Computed values

- Cd2Ge2AsP3 in C2: r2SCAN enthalpy of formation -0.16 eV/atom
- β′-AgZn: r2SCAN total magnetic moment per atom 0.00 μ_B/atom
- Ba2NF in R-3m: diffusion Monte Carlo on cohesion (with LDA's fixed nodes) E_coh (DMC) 4.31 eV/atom
- Y5AsSe4 in Immm: r2SCAN ρ 5.77 g/cc, formation energy ΔEcp relative to the most competing phases 7 meV per atom, cohesive energy 5.36 eV/atom, N(EF) 0.45 per eV per atom